When ordered Si<sub>0.5</sub>Ge<sub>0.5</sub> (Pmma, #51) (+4.5% (010) biaxial strain) is calculated with HSE06, the computed smallest direct gap is 0.799 eV.